AuAgSn (F-43m, #216) by PET-OMAD-S (machine-learned potential) → isotropic shear modulus μ (Hill approximation) 6.32 GPa, Young's modulus E in the Hill approximation 18.51 GPa, elastic tensor component C11 90.23 GPa, elastic tensor component C12 83.36 GPa, elastic tensor component C44 9.49 GPa, Poisson's ratio (Hill) 0.464